Q: What does r²SCAN+U+rVV10 give for the (11-1) surface of NiRe2O8 in C2/m (ending in O over O and O, from the bulk band edges)?
A: The VBM depth below vacuum is 8.52 eV.

Q: What does r²SCAN give for monoclinic Ca1 P4 (001) in P2_1/c, monoclinic (a half-occupied layer of Ca termination above P, from the bulk band edges)?
A: The VBM depth below vacuum is 3.56 eV.